Computed values

We ran r2SCAN+rVV10 on a V_O–F complex near the a-Al2O3/1L-WSe2 interface (1.7 Å into the amorphous Al2O3 from interface 1) (remark: one site in one model; one charge is only metastable; the same calculation in HSE06 missed its lab check) and found that its +1/0 transition energy above the valence-band top of single-layer WSe2 is 1.44 eV.
When an N-vacancy–F complex near the interface of h-BN on a single WSe2 layer (1.9 Å into the h-BN from interface 1) is calculated with TASK (remark: one site in one model; a metastable level in HSE06; includes a wider rearrangement of the stack; the same calculation in HSE06 missed its lab check), the +2/+1 transition energy above the valence-band top of single-layer WSe2 is 0.42 eV.